Simulation summary

Formula; Symmetry; Case; Functional; Atomic volume [Å3/atom]
Cu2NF; P-4m2; -1.5% biaxial strain in the (001) plane; DFT-PBE; 12
Hf2Se3Te; Pm; -; MACE-MPA-0+D3(BJ) (machine-learned potential); 26